| Crystal | System | Method | Remark | C_Q(⁷¹Ga) [MHz] |
|---|---|---|---|---|
| underdense amorphous InGaZnO₄ of density 5.24 g/cm³ | Ga atom (bonded to 4 O at 1.86 to 1.94 Å), melt-quench model no. 2, without defects | HSE06 on r2SCAN geometries | such values missed their lab check; a learned potential made the glass | 20.8 |